Relaxed structures from a DFT study of these cases:
- a Ga vacancy with added H near the interface of Al2O3 on GaN(0001)
- a Ga vacancy near the interface of Al2O3 on GaN(0001)

They can include metastable forms and reference structures, such as a clean host or a free molecule. Learned potentials proposed many of the starting structures, and made any amorphous part.

A periodic cell (Al52Ga74H5N75O79, net moment 2 μB), relaxed in HSE06:
285
Lattice="11.4785 0 0 -0.4415 11.47 0 -0.3313 -0.3754 23.6772" pbc="T T T"
N 7.865 5.504 0.039
N 0.795 10.094 0.031
N 8.744 2.463 0.111
N 2.529 4.012 0.072
N 10.958 4.792 0.12
N 6.963 8.559 0.146
N 6.541 0.178 0.227
N 0.338 1.695 0.189
N 4.75 6.271 0.165
N 1.686 7.068 0.247
N 3.907 9.37 0.182
N 10.048 7.837 0.283
N 9.157 10.894 0.276
Ga 5.163 1.49 0.668
Ga 2.161 2.202 0.694
Ga 7.358 3.745 0.672
Ga 4.313 4.477 0.748
Ga 2.547 10.633 0.736
Ga 8.302 0.737 0.844
Ga 10.478 3.018 0.767
Ga 1.227 5.25 0.799
Ga 9.581 6.01 0.799
Ga 6.557 6.756 0.768
Ga 3.482 7.578 0.814
Ga 0.344 8.362 0.826
Ga 5.671 9.834 0.821
Ga 10.968 11.343 0.791
Ga 8.687 9.086 0.875
N 5.189 1.452 2.657
N 2.117 2.214 2.662
N 10.503 2.986 2.715
N 7.398 3.738 2.671
N 4.309 4.498 2.709
N 1.23 5.273 2.738
N 9.616 6.025 2.747
N 6.532 6.794 2.727
N 3.439 7.569 2.748
N 2.544 10.631 2.7
N 10.955 11.384 2.732
N 8.287 0.702 2.769
N 0.356 8.338 2.757
N 8.724 9.095 2.795
N 5.653 9.863 2.755
Ga 3.435 0.948 3.329
Ga 0.357 1.713 3.34
Ga 5.643 3.225 3.328
Ga 6.509 0.193 3.361
Ga 8.729 2.494 3.365
Ga 2.55 3.988 3.358
Ga 10.945 4.763 3.387
Ga 7.845 5.509 3.358
Ga 4.764 6.282 3.355
Ga 1.673 7.055 3.396
Ga 10.064 7.812 3.39
Ga 6.96 8.574 3.4
Ga 3.874 9.361 3.359
Ga 0.797 10.115 3.389
Ga 9.174 10.888 3.378
N 6.517 0.187 5.312
N 3.427 0.949 5.288
N 0.353 1.712 5.294
N 8.744 2.476 5.322
N 5.646 3.231 5.29
N 2.541 3.993 5.317
N 10.946 4.762 5.339
N 7.853 5.523 5.308
N 4.76 6.296 5.308
N 1.667 7.055 5.334
N 10.066 7.82 5.33
N 6.967 8.591 5.342
N 3.872 9.36 5.309
N 0.788 10.115 5.333
N 9.175 10.883 5.321
Ga 11.392 -0.078 5.916
Ga 5.187 1.455 5.941
Ga 7.41 3.746 5.945
Ga 4.316 4.507 5.921
Ga 6.531 6.798 5.945
Ga 3.428 7.571 5.949
Ga 2.55 10.636 5.925
Ga 8.29 0.686 5.951
Ga 2.106 2.211 5.963
Ga 10.513 2.976 5.969
Ga 1.228 5.28 5.994
Ga 9.616 6.042 5.97
Ga 0.346 8.334 6.045
Ga 8.751 9.092 5.965
Ga 5.637 9.872 5.951
N 11.226 0.095 7.839
N 8.279 0.675 7.908
N 5.165 1.451 7.892
N 2.103 2.207 7.932
N 10.517 2.97 7.935
N 7.412 3.74 7.895
N 4.316 4.512 7.866
N 9.596 6.029 7.917
N 6.536 6.811 7.891
N 3.427 7.573 7.901
N 0.339 8.296 7.934
N 8.758 9.087 7.917
N 5.63 9.88 7.902
N 2.598 10.653 7.876
N 1.227 5.261 7.965
H 1.68 10.3 8.162
Ga 6.501 0.202 8.545
Ga 8.737 2.458 8.528
Ga 5.635 3.237 8.494
Ga 2.574 3.993 8.54
Ga 7.845 5.532 8.549
Ga 4.764 6.301 8.484
Ga 6.98 8.609 8.504
Ga 3.873 9.344 8.537
Ga 3.418 0.948 8.591
Ga 0.369 1.727 8.643
Ga 10.908 4.778 8.568
Ga 1.644 7.108 8.567
Ga 10.117 7.818 8.572
Ga 9.156 10.854 8.576
N 5.63 3.255 10.421
N 4.782 6.32 10.411
N 6.996 8.664 10.439
N 6.484 0.246 10.495
N 3.395 0.922 10.544
N 8.739 2.456 10.467
N 2.604 3.969 10.507
N 10.876 4.747 10.549
N 7.809 5.528 10.515
N 10.066 7.742 10.543
N 3.854 9.375 10.479
N 9.211 10.882 10.516
N 0.347 1.648 10.627
N 1.699 7.021 10.57
N 0.806 9.995 10.934
Ga 7.388 3.719 11.043
Ga 1.227 5.21 11.001
Ga 5.643 9.916 11.049
Ga 10.465 2.944 11.137
Ga 4.379 4.557 11.068
Ga 6.514 6.869 11.062
Ga 3.486 7.582 11.084
Ga 8.783 9.097 11.088
Ga 8.273 0.678 11.158
Ga 5.154 1.527 11.16
Ga 2.13 2.217 11.22
Ga -0.112 -0.156 11.289
Ga 9.526 6.015 11.263
Ga 0.32 8.163 11.294
Ga 2.594 10.622 11.256
H 8.337 0.632 12.697
O 1.09 5.02 12.837
O 6.605 7.386 12.826
O 4.813 1.936 12.929
O 7.314 3.37 12.867
O 4.761 4.77 12.919
O 3.899 7.506 12.884
O 9.095 8.967 12.921
O 5.358 9.981 12.869
O 1.835 2.452 13.058
O 10.385 2.999 13.074
O 9.039 6.133 13.135
O -0.223 10.721 13.091
O 2.601 10.862 13.138
O 0.22 7.829 13.204
Al 5.599 3.303 13.74
Al 8.162 7.675 13.659
Al 0.494 3.585 13.79
Al 5.32 8.365 13.8
Al 8.714 2.902 13.883
Al 4.036 6.07 13.913
Al 4.214 10.866 13.941
Al 0.838 6.354 13.956
Al 10.585 9.198 14.078
Al 1.151 11.162 14.33
Al 2.819 2.415 14.557
O 8.642 1.329 14.745
O -0.298 5.218 14.828
O 2.439 6.189 14.758
O 6.982 8.614 14.847
Al 9.334 5.734 14.916
O 5.513 0.479 15.015
O 4.116 3.585 15.008
O 4.288 9.407 14.978
O 5.099 6.854 15.051
O 9.642 7.623 15.107
O 0.398 0.796 15.16
O 6.649 2.978 15.222
O 8.967 4.016 15.18
O 0.714 9.645 15.239
O 9.45 10.248 15.21
O 3.004 0.778 15.271
Al 10.131 0.505 15.368
O 1.333 3.156 15.366
Al 7.012 1.175 15.587
O 7.532 5.939 15.669
Al 7.972 9.635 15.934
Al 6.509 7.32 16.122
Al 7.462 4.219 16.292
Al 4.483 0.846 16.508
Al 2.425 6.488 16.506
O 7.255 11.09 16.541
Al 0.616 1.967 16.637
Al -0.161 5.053 16.629
Al 4.348 3.958 16.736
Al 4.075 9.152 16.664
O 10.319 1.439 16.839
O 2.584 8.217 16.833
O 0.751 6.482 16.881
Al 0.978 9.103 16.89
O 9.733 5.82 16.96
Al 9.619 7.604 17.023
O 7.972 8.276 17.081
O 6.146 1.429 17.201
O 3.82 2.373 17.31
O 5.329 8.046 17.349
O 5.925 4.515 17.377
O 3.236 5.217 17.416
O 10.771 8.894 17.436
O -0.021 3.547 17.514
O 3.974 10.749 17.456
O 8.506 3.818 17.774
Al 9.562 2.459 18.028
Al 7.149 0.357 18.065
O 1.486 1.389 18.117
O 1.551 9.855 18.473
O 8.494 1.18 18.748
Al 9.065 5.354 18.697
Al 3.325 2.335 19.004
O 9.697 7.215 18.997
Al 5.069 7.681 19.066
Al 10.272 9.306 19.117
Al 1.527 -0.018 19.204
Al 5.897 4.645 19.204
O 5.905 10.792 19.242
O -0.635 11.019 19.316
Al 0.31 3.463 19.385
O 2.137 3.679 19.354
O 10.71 4.958 19.449
Al 2.928 5.325 19.373
O 4.649 6.014 19.421
O 3.741 8.814 19.416
O 8.68 10.119 19.358
Al 4.087 10.653 19.353
O 10.555 2.197 19.507
O 1.672 6.647 19.453
O 3.392 0.606 19.595
Al 1.937 8.45 19.65
Al 9.856 0.501 19.679
O 4.818 3.281 19.685
O 7.54 5.206 19.707
Al -0.198 6.665 19.812
O 6.492 8.101 19.94
Al 7.11 9.69 19.867
O 0.11 8.5 20.078
O 1.581 -0.278 21.132
O 0.537 3.627 21.308
O 3.048 5.14 21.299
O 3.973 10.623 21.315
O 9.314 0.631 21.409
O 6.735 2.103 21.351
O 3.403 2.288 21.538
O 5.809 4.784 21.534
O 2.036 8.656 21.466
Al 5.245 2.953 21.568
O 8.965 3.862 21.585
O 10.78 6.319 21.551
O 7.24 9.76 21.634
Al 3.163 0.458 21.672
Al 7.606 5.135 21.655
O 8.02 6.925 21.724
O 4.826 7.647 21.74
O 10.027 9.265 21.736
Al 0.475 9.598 21.762
Al 8.348 2.14 21.902
Al 2.236 3.649 21.861
Al 10.609 4.523 21.915
Al 6.63 8.071 21.888
Al 4.479 5.901 21.982
Al 3.66 9.008 22.006
Al 9.628 7.529 22.137
Al 8.763 10.478 22.136
H -0.017 1.3 22.848
H 6.246 -0.229 22.886
H 1.351 6.718 22.907
N 3.095 0.518 23.645
N 5.26 2.873 23.649

A periodic cell (Al52Ga74H5N75O79, charge -1, net moment 1 μB), relaxed in HSE06:
285
Lattice="11.4785 0 0 -0.4415 11.47 0 -0.3313 -0.3754 23.6772" pbc="T T T"
N 7.867 5.504 0.037
N 0.796 10.094 0.026
N 8.746 2.462 0.11
N 2.53 4.011 0.072
N 10.96 4.791 0.119
N 6.965 8.559 0.145
N 6.544 0.178 0.227
N 0.34 1.695 0.186
N 4.752 6.272 0.164
N 1.688 7.068 0.246
N 3.909 9.371 0.182
N 10.05 7.838 0.28
N 9.159 10.893 0.272
Ga 5.165 1.489 0.674
Ga 2.161 2.201 0.701
Ga 7.362 3.744 0.678
Ga 2.547 10.633 0.742
Ga 10.48 3.016 0.774
Ga 4.314 4.477 0.753
Ga 1.229 5.25 0.803
Ga 9.584 6.011 0.804
Ga 6.56 6.757 0.773
Ga 3.484 7.579 0.818
Ga 0.346 8.363 0.831
Ga 5.673 9.834 0.827
Ga 10.969 11.344 0.795
Ga 8.305 0.736 0.851
Ga 8.69 9.088 0.881
N 5.191 1.451 2.656
N 2.117 2.213 2.661
N 10.505 2.984 2.716
N 7.4 3.737 2.671
N 4.311 4.498 2.708
N 1.231 5.272 2.737
N 9.617 6.024 2.746
N 6.534 6.795 2.727
N 3.441 7.57 2.747
N 2.543 10.63 2.699
N 10.956 11.384 2.726
N 8.291 0.701 2.77
N 0.357 8.339 2.755
N 8.726 9.098 2.794
N 5.654 9.863 2.756
Ga 3.434 0.947 3.336
Ga 5.644 3.224 3.335
Ga 6.513 0.193 3.37
Ga 0.357 1.705 3.36
Ga 8.733 2.491 3.375
Ga 2.549 3.986 3.364
Ga 10.946 4.76 3.395
Ga 7.848 5.508 3.365
Ga 4.766 6.282 3.361
Ga 1.673 7.056 3.4
Ga 10.065 7.814 3.397
Ga 6.964 8.577 3.408
Ga 3.873 9.363 3.367
Ga 0.791 10.119 3.407
Ga 9.184 10.89 3.401
N 6.518 0.188 5.314
N 3.428 0.948 5.287
N 0.354 1.71 5.297
N 8.744 2.476 5.324
N 5.646 3.23 5.29
N 2.543 3.993 5.316
N 10.946 4.763 5.339
N 7.853 5.524 5.31
N 4.763 6.295 5.309
N 1.671 7.051 5.329
N 10.064 7.82 5.328
N 6.967 8.593 5.345
N 3.872 9.36 5.311
N 0.783 10.116 5.331
N 9.182 10.885 5.328
Ga 5.186 1.452 5.947
Ga 4.315 4.505 5.926
Ga 2.536 10.634 5.931
Ga -0.085 -0.074 6.038
Ga 8.299 0.681 5.97
Ga 2.1 2.208 5.969
Ga 10.518 2.97 5.985
Ga 7.413 3.744 5.951
Ga 1.227 5.279 5.998
Ga 9.619 6.045 5.977
Ga 6.534 6.801 5.952
Ga 3.427 7.571 5.952
Ga 8.757 9.102 5.976
Ga 5.635 9.874 5.958
Ga 0.349 8.34 6.052
N 11.341 0.001 7.905
N 8.266 0.675 7.915
N 5.159 1.451 7.895
N 2.098 2.207 7.929
N 10.51 2.997 7.939
N 7.404 3.742 7.897
N 4.314 4.512 7.87
N 9.587 6.034 7.92
N 6.535 6.817 7.895
N 3.429 7.567 7.902
N 0.343 8.238 7.925
N 8.759 9.099 7.921
N 5.619 9.88 7.907
N 2.592 10.651 7.877
N 1.232 5.245 7.965
H 1.641 10.373 8.15
Ga 6.505 0.205 8.543
Ga 8.743 2.453 8.517
Ga 5.633 3.233 8.494
Ga 2.567 3.976 8.536
Ga 7.843 5.532 8.546
Ga 4.765 6.3 8.483
Ga 6.988 8.623 8.502
Ga 3.855 9.344 8.535
Ga 9.251 10.891 8.542
Ga 3.404 0.948 8.581
Ga 0.332 1.653 8.592
Ga 10.903 4.779 8.561
Ga 1.645 7.085 8.56
Ga 10.118 7.828 8.562
N 5.627 3.255 10.425
N 4.779 6.32 10.412
N 6.992 8.665 10.441
N 6.476 0.248 10.499
N 3.392 0.922 10.542
N 8.734 2.462 10.464
N 2.602 3.967 10.507
N 7.804 5.53 10.515
N 10.062 7.747 10.541
N 3.85 9.374 10.481
N 9.204 10.89 10.516
N 0.34 1.653 10.623
N 10.873 4.754 10.552
N 1.699 7.016 10.573
N 0.806 9.993 10.947
Ga 7.387 3.718 11.038
Ga 1.224 5.206 10.995
Ga 5.64 9.918 11.042
Ga 8.274 0.678 11.144
Ga 10.467 2.942 11.116
Ga 4.373 4.556 11.063
Ga 6.512 6.872 11.054
Ga 3.482 7.58 11.081
Ga 8.783 9.111 11.072
Ga 5.146 1.526 11.159
Ga 2.113 2.212 11.199
Ga 2.591 10.625 11.249
Ga -0.112 -0.151 11.258
Ga 9.524 6.019 11.251
Ga 0.318 8.162 11.279
H 8.312 0.661 12.689
O 1.093 5.014 12.838
O 6.598 7.384 12.825
O 4.809 1.937 12.936
O 7.311 3.38 12.871
O 4.754 4.77 12.92
O 3.893 7.505 12.886
O 9.091 8.97 12.916
O 5.356 9.978 12.869
O 1.837 2.447 13.053
O 10.386 3.001 13.072
O 9.034 6.136 13.133
O -0.224 10.72 13.088
O 2.602 10.866 13.139
O 0.217 7.83 13.202
Al 8.158 7.677 13.645
Al 5.6 3.308 13.735
Al 0.5 3.572 13.776
Al 5.315 8.362 13.793
Al 8.72 2.903 13.87
Al 4.03 6.069 13.913
Al 0.833 6.353 13.947
Al 4.214 10.864 13.937
Al 10.584 9.206 14.058
Al 1.146 11.162 14.316
Al 2.826 2.416 14.544
O 8.64 1.335 14.748
O -0.304 5.23 14.83
O 2.431 6.192 14.761
O 6.98 8.612 14.845
Al 9.33 5.736 14.907
O 5.512 0.473 15.017
O 4.113 3.591 15.011
O 4.285 9.404 14.977
O 5.094 6.851 15.053
O 9.637 7.622 15.109
O 0.399 0.799 15.153
O 6.639 2.979 15.228
O 8.963 4.017 15.175
O 0.72 9.652 15.241
O 9.451 10.249 15.207
O 3.004 0.786 15.277
Al 10.132 0.507 15.359
O 1.334 3.159 15.361
Al 7.009 1.177 15.583
O 7.528 5.937 15.675
Al 7.973 9.633 15.927
Al 6.507 7.32 16.117
Al 7.462 4.217 16.29
Al 4.479 0.846 16.505
Al 2.419 6.483 16.508
O 7.254 11.086 16.536
Al 0.619 1.964 16.627
Al -0.167 5.049 16.625
Al 4.351 3.958 16.736
Al 4.072 9.149 16.661
O 10.321 1.433 16.835
O 2.58 8.214 16.836
O 0.752 6.466 16.907
Al 0.979 9.113 16.889
O 9.73 5.821 16.966
Al 9.619 7.605 17.015
O 7.973 8.28 17.081
O 6.145 1.425 17.201
O 3.824 2.374 17.317
O 5.328 8.045 17.348
O 5.926 4.513 17.382
O 3.24 5.219 17.418
O 10.775 8.891 17.436
O -0.028 3.542 17.51
O 3.972 10.747 17.454
O 8.508 3.814 17.773
Al 9.57 2.457 18.021
Al 7.153 0.353 18.06
O 1.481 1.384 18.112
O 1.554 9.858 18.474
O 8.497 1.178 18.743
Al 9.067 5.354 18.695
Al 3.336 2.338 19.012
O 9.701 7.221 19.001
Al 5.07 7.68 19.064
Al 10.27 9.296 19.118
Al 1.526 -0.017 19.203
Al 5.901 4.645 19.208
O 5.906 10.79 19.238
O 2.139 3.678 19.349
O -0.635 11.013 19.317
Al 0.312 3.462 19.381
O 10.713 4.958 19.444
Al 2.931 5.324 19.373
O 4.652 6.014 19.422
O 3.743 8.813 19.413
O 8.679 10.117 19.352
Al 4.086 10.652 19.35
O 10.558 2.194 19.505
O 1.678 6.646 19.461
O 3.394 0.606 19.591
Al 1.94 8.45 19.649
Al 9.857 0.498 19.675
O 4.824 3.282 19.691
O 7.545 5.206 19.708
Al -0.194 6.664 19.809
O 6.493 8.1 19.938
Al 7.111 9.689 19.865
O 0.116 8.499 20.077
O 1.582 -0.276 21.13
O 6.739 2.105 21.35
O 0.54 3.629 21.305
O 3.053 5.136 21.298
O 3.974 10.623 21.312
O 9.313 0.63 21.405
O 3.402 2.288 21.532
O 5.813 4.786 21.533
O 10.78 6.318 21.548
O 2.04 8.659 21.464
Al 5.25 2.954 21.576
O 8.969 3.861 21.584
O 7.241 9.76 21.63
Al 3.164 0.457 21.676
Al 7.61 5.135 21.661
O 8.022 6.926 21.721
O 4.827 7.648 21.738
O 10.027 9.264 21.728
Al 0.477 9.599 21.763
Al 8.351 2.14 21.906
Al 2.238 3.648 21.865
Al 10.612 4.522 21.918
Al 6.631 8.072 21.891
Al 4.481 5.902 21.984
Al 3.663 9.01 22.009
Al 9.631 7.528 22.137
Al 8.764 10.478 22.136
H -0.015 1.302 22.845
H 6.249 -0.228 22.886
H 1.353 6.718 22.905
N 3.097 0.518 23.644
N 5.262 2.873 23.647

A periodic cell (Al52Ga74H5N75O79, charge -2), relaxed in HSE06:
285
Lattice="11.4785 0 0 -0.4415 11.47 0 -0.3313 -0.3754 23.6772" pbc="T T T"
N 7.864 5.5 0.036
N 0.793 10.091 0.024
N 8.743 2.459 0.107
N 2.529 4.008 0.074
N 10.958 4.788 0.111
N 6.962 8.557 0.142
N 6.54 0.175 0.226
N 0.338 1.693 0.182
N 4.751 6.269 0.163
N 1.687 7.065 0.243
N 3.907 9.369 0.181
N 10.047 7.835 0.277
N 9.154 10.891 0.269
Ga 5.161 1.486 0.678
Ga 2.159 2.198 0.703
Ga 7.359 3.741 0.68
Ga 2.544 10.63 0.742
Ga 10.478 3.015 0.771
Ga 4.312 4.474 0.755
Ga 1.225 5.246 0.801
Ga 9.582 6.006 0.801
Ga 6.558 6.754 0.775
Ga 3.483 7.576 0.818
Ga 0.343 8.36 0.828
Ga 5.67 9.832 0.829
Ga 10.966 11.342 0.792
Ga 8.302 0.734 0.85
Ga 8.686 9.085 0.878
N 5.188 1.448 2.657
N 2.118 2.21 2.659
N 10.502 2.982 2.711
N 7.397 3.734 2.67
N 4.309 4.496 2.708
N 1.229 5.267 2.732
N 9.615 6.019 2.74
N 6.533 6.792 2.726
N 3.442 7.568 2.743
N 0.355 8.335 2.749
N 2.541 10.628 2.695
N 10.953 11.382 2.721
N 8.288 0.7 2.767
N 8.721 9.095 2.787
N 5.651 9.861 2.756
Ga 3.432 0.942 3.343
Ga 5.642 3.221 3.341
Ga 6.512 0.191 3.376
Ga 0.355 1.705 3.359
Ga 8.732 2.488 3.379
Ga 2.548 3.983 3.369
Ga 10.944 4.757 3.398
Ga 7.846 5.505 3.368
Ga 4.764 6.279 3.366
Ga 1.674 7.05 3.396
Ga 10.06 7.81 3.392
Ga 6.961 8.575 3.412
Ga 3.87 9.362 3.373
Ga 0.789 10.116 3.406
Ga 9.18 10.887 3.398
N 6.518 0.186 5.315
N 3.426 0.942 5.29
N 0.355 1.713 5.288
N 8.745 2.473 5.323
N 5.645 3.226 5.292
N 2.544 3.99 5.316
N 10.946 4.761 5.338
N 7.852 5.52 5.309
N 4.763 6.293 5.309
N 1.676 7.044 5.317
N 10.054 7.816 5.314
N 6.964 8.591 5.344
N 3.868 9.36 5.312
N 0.779 10.112 5.323
N 9.176 10.882 5.318
Ga 4.315 4.503 5.935
Ga 2.525 10.628 5.948
Ga 11.387 -0.073 6.028
Ga 8.301 0.677 5.979
Ga 5.183 1.447 5.957
Ga 2.099 2.204 5.978
Ga 10.521 2.967 5.994
Ga 7.413 3.74 5.958
Ga 1.228 5.279 6.005
Ga 9.62 6.044 5.984
Ga 6.534 6.799 5.958
Ga 3.426 7.571 5.958
Ga 0.344 8.328 6.034
Ga 8.756 9.101 5.98
Ga 5.632 9.872 5.967
N 11.321 0.023 7.877
N 8.267 0.675 7.918
N 5.161 1.45 7.9
N 2.103 2.203 7.931
N 10.515 2.999 7.941
N 7.406 3.74 7.9
N 4.317 4.51 7.874
N 9.584 6.03 7.921
N 6.537 6.817 7.896
N 3.433 7.569 7.9
N 0.332 8.193 7.882
N 8.76 9.1 7.918
N 5.622 9.879 7.909
N 2.592 10.649 7.884
N 1.238 5.24 7.964
H 1.657 10.369 8.213
Ga 8.75 2.451 8.524
Ga 5.636 3.231 8.504
Ga 2.568 3.972 8.546
Ga 4.766 6.302 8.491
Ga 6.993 8.626 8.511
Ga 6.51 0.204 8.554
Ga 3.405 0.942 8.601
Ga 0.339 1.644 8.609
Ga 10.907 4.78 8.566
Ga 7.845 5.531 8.553
Ga 1.646 7.092 8.566
Ga 10.123 7.831 8.566
Ga 3.855 9.347 8.554
Ga 9.264 10.89 8.558
N 5.637 3.258 10.433
N 4.787 6.321 10.417
N 7.001 8.668 10.447
N 6.492 0.249 10.505
N 8.743 2.466 10.468
N 2.605 3.972 10.515
N 7.815 5.534 10.519
N 10.076 7.756 10.538
N 3.868 9.377 10.49
N 9.224 10.896 10.522
N 3.406 0.928 10.553
N 0.351 1.651 10.626
N 10.879 4.753 10.553
N 1.708 7.018 10.566
N 0.833 10.008 10.738
Ga 7.399 3.722 11.045
Ga 1.226 5.223 10.995
Ga 5.642 9.921 11.048
Ga 8.3 0.673 11.147
Ga 10.484 2.932 11.116
Ga 4.377 4.558 11.064
Ga 6.521 6.876 11.058
Ga 3.483 7.59 11.078
Ga 8.8 9.118 11.069
Ga 5.152 1.52 11.164
Ga 2.117 2.209 11.205
Ga 9.544 6.036 11.246
Ga 0.364 8.28 11.21
Ga 2.51 10.601 11.217
Ga -0.464 11.244 11.25
H 8.308 0.691 12.693
O 1.089 5.039 12.839
O 6.598 7.38 12.834
O 4.837 1.938 12.942
O 7.323 3.395 12.883
O 4.753 4.772 12.925
O 3.893 7.5 12.888
O 9.076 8.982 12.922
O 5.364 9.974 12.878
O 1.842 2.475 13.068
O 10.393 3.011 13.079
O 9.028 6.137 13.129
O 0.203 7.868 13.206
O -0.297 10.79 13.166
O 2.59 10.889 13.152
Al 8.161 7.682 13.647
Al 5.608 3.314 13.734
Al 0.501 3.598 13.775
Al 5.31 8.359 13.792
Al 8.732 2.896 13.871
Al 4.017 6.066 13.917
Al 0.818 6.391 13.929
Al 4.203 10.859 13.924
Al 10.587 9.246 14.023
Al 1.131 11.171 14.306
Al 2.81 2.438 14.568
O 8.649 1.331 14.761
O -0.313 5.254 14.826
O 2.414 6.208 14.764
Al 9.319 5.734 14.894
O 6.972 8.605 14.858
O 5.509 0.457 15.017
O 4.107 3.61 15.02
O 4.272 9.396 14.974
O 5.084 6.842 15.062
O 9.603 7.603 15.118
O 0.424 0.817 15.198
O 6.634 2.973 15.234
O 8.967 4.011 15.183
O 9.452 10.236 15.24
Al 10.155 0.495 15.347
O 3.005 0.822 15.304
O 0.738 9.674 15.26
O 1.316 3.192 15.381
Al 7.007 1.166 15.576
O 7.519 5.923 15.689
Al 7.968 9.625 15.937
Al 6.499 7.311 16.117
Al 7.462 4.207 16.296
Al 4.474 0.848 16.497
Al 2.407 6.477 16.512
O 7.236 11.074 16.54
Al 0.612 1.968 16.642
Al -0.175 5.03 16.612
Al 4.353 3.962 16.742
Al 4.061 9.144 16.655
O 10.316 1.411 16.847
O 2.568 8.208 16.857
Al 0.981 9.135 16.895
O 9.729 5.813 16.987
O 0.755 6.421 16.951
Al 9.612 7.597 17.004
O 7.967 8.274 17.098
O 6.138 1.424 17.199
O 3.824 2.381 17.325
O 5.319 8.043 17.349
O 5.926 4.508 17.395
O 3.248 5.224 17.428
O 10.783 8.868 17.443
O -0.06 3.531 17.523
O 3.965 10.743 17.454
O 8.502 3.804 17.783
Al 9.567 2.448 18.021
Al 7.142 0.35 18.056
O 1.479 1.41 18.15
O 1.556 9.868 18.486
O 8.486 1.17 18.746
Al 9.066 5.346 18.7
Al 3.313 2.335 19.006
O 9.7 7.22 19.022
Al 5.065 7.677 19.063
Al 10.263 9.279 19.118
Al 1.517 -0.014 19.218
Al 5.896 4.64 19.214
O 5.9 10.787 19.24
Al 4.079 10.651 19.344
O -0.641 11.004 19.316
Al 0.304 3.449 19.386
O 2.13 3.686 19.353
Al 2.928 5.324 19.373
O 4.651 6.014 19.434
O 3.741 8.811 19.421
O 8.676 10.11 19.356
O 10.546 2.185 19.515
O 10.704 4.946 19.474
O 1.679 6.646 19.479
O 3.391 0.605 19.599
Al 9.848 0.487 19.671
O 4.812 3.281 19.699
O 7.541 5.202 19.714
Al 1.938 8.45 19.651
Al -0.193 6.659 19.811
O 6.488 8.095 19.939
Al 7.105 9.684 19.861
O 0.117 8.499 20.083
O 1.575 -0.274 21.136
O 6.733 2.102 21.35
O 0.538 3.613 21.311
O 3.049 5.132 21.303
O 3.972 10.623 21.315
O 9.306 0.623 21.404
O 3.397 2.284 21.539
O 5.81 4.782 21.536
O 2.039 8.662 21.466
Al 5.243 2.95 21.575
O 8.963 3.857 21.585
O 10.787 6.319 21.555
O 7.235 9.756 21.628
Al 3.162 0.455 21.676
Al 7.606 5.131 21.662
O 8.019 6.923 21.722
O 4.824 7.646 21.741
O 10.021 9.261 21.728
Al 0.473 9.595 21.762
Al 8.347 2.135 21.903
Al 2.235 3.644 21.868
Al 10.61 4.52 21.906
Al 6.628 8.068 21.89
Al 4.478 5.899 21.983
Al 3.662 9.009 22.009
Al 9.629 7.524 22.134
Al 8.758 10.473 22.133
H -0.014 1.302 22.841
H 6.243 -0.231 22.886
H 1.352 6.714 22.903
N 3.094 0.515 23.644
N 5.259 2.87 23.647
